Simulation summary

We ran VASP (PBEsol, Makov-Payne) on vacancy on a threefold site of polar HfO2 at a relative chemical potential Δμ(O) of −2 eV and found that its adiabatic detrapping energy of the first captured electron is 1.85 eV, its vertical trap depth of the first electron is 2.86 eV, its U value of the defect is 0.431 eV and its EB is 0.000 eV.

When the isolated Sn center in Y2O3:Sn for Δμ(O) = −3 eV is calculated with our DFT code (r²SCAN, Freysoldt), the adiabatic detrapping energy of the first captured electron is 1.04 eV, the U value of the defect is -0.560 eV and the EB is 0.000 eV.